formula  space group  case  method  result
VMg4O5  C2/m, No. 12  (31-2) slab, sites: 1  RPA, on RPBE's structures  E_ads^RPA(H2O) -0.55 eV
Ni2PtB  Cmcm  (010) surface, sites: 1  RPA, on RPBE's structures  E_ads^RPA(H2O) -0.37 eV; E_ads^RPA(NH3) -0.97 eV; E_ads(H2O) − E_ads(NH3) (RPA) 0.59 eV